First-principles data

At the PBEsol on HSE06 geometries level, a nitrogen-on-oxygen substitution neighboring a tantalum-on-hafnium substitution in hafnium oxide (HfO2) (Pca21) (charge +1, spin 1/2, on the O site with 3 Hf at a mean 2.10 Å, about C1 symmetry, nucleus: Hf with 6 O at 2.03 to 2.24 Å and 1 N at 2.25 Å, 2.25 Å from the atom with the most spin) (remark: the electron may be partly the host's own) shows an atomic spin population (Voronoi partitioning) of -0.005 electrons.